First-principles data

At the HSE06 ΔSCF on r2SCAN+rVV10 geometries level, an O atom (in C3H7O2V; bonded to C and V; accepting an H bond from O) of the adsorbed product of the step O-H* + O-VO(OiPr)2* → (O)2VO(OiPr)* + iPrOH (earlier: VO(OiPr)3 binds at O-H and loses OiPr as iPrOH) on OH-terminated amorphous SiO2 (4.1 OH nm⁻²) (adsorbed at a surface density of 0.69 × 10¹⁴ per cm²) (remark: not checked against measurements; one small patch, and a learned potential made the glass; the surface is metastable, as it has a lower form; the product may have lower forms) shows a core-level O 1s binding-energy shift (relative to O bonded to C and V in gaseous VO(OiPr)3) of 1.16 eV. At the PBEsol ΔSCF on HSE06 geometries level, an O atom (bonded to 1 H at 0.96 Å and 2 Hf at 2.15 to 2.25 Å; bonded to the added H; 1.0 Å into the amorphous HfO2 from the interface) at an O vacancy with added NH (charge +6; 0.7 Å into the amorphous In3GaZn2O8 from the interface) in a stack of amorphous HfO2 on amorphous In3GaZn2O8 (remark: atoms' shifts narrowly missed their lab check; one small model of the interface; includes a wider rearrangement of the stack; atoms move off their sites; the passivant doesn't stay bonded at the defect; a lower structure may be missing) shows a core-level O 1s binding-energy shift (relative to the mean line inside the amorphous HfO2 without the defect) of 1.97 eV, an initial-state part of the O 1s shift (relative to the mean line inside the amorphous HfO2 without the defect) of 1.36 eV and a final-state (screening) part of the O 1s shift (relative to the mean line inside the amorphous HfO2 without the defect) of 0.61 eV. At the r2SCAN ΔSCF level, a random atom in non-crystalline In–Ga–Zn oxide with [In]:[Ga]:[Zn] = 2:3:1 (undefected) (remark: not checked against measurements; a learned potential made the glass) shows a core-level O 1s binding-energy shift (relative to its element's mean in the defect-free film, mean over the 3 sites where it's bonded to 1 In, 1 Ga and 1 Zn) of 0.09 eV, a core-level Zn 2p binding-energy shift (relative to its element's mean in the defect-free film, mean over 16 sites) of 0.11 eV, a core-level Zn 2p binding-energy shift (relative to its element's mean in the defect-free film, lowest of 16 sites) of -0.20 eV, a core-level Zn 2p binding-energy shift (relative to its element's mean in the defect-free film, highest of 16 sites) of 0.41 eV, a scatter (1σ) of the core-level Zn 2p binding-energy shift (over 16 sites) of 0.16 eV and a core-level Zn 2p binding-energy shift (relative to its element's mean in the defect-free film, mean over the 12 sites where it's bonded to 4 O) of 0.11 eV. According to PBEsol ΔSCF on r2SCAN+rVV10 geometries, a surface O atom (bonded to O and 5 La; 3.5 Å below the adsorbate-free surface's top heavy atom) beside reacted XeF2 (split into Xe (with no bond to the surface) and 2 × F (on La)) on hydroxylated hexagonal La2O3(0001), with 10.0 OH per nm² (coverage 0.83 per nm²) (remark: its lab check passed, but had no case like this; one of several forms of this termination; the surface is metastable, as it has a lower form; the substrate's O line converged slowly; other products may be lower; a little less sure, as it converged slowly) has a core-level O 1s binding-energy shift (relative to the substrate's own line) of 2.98 eV.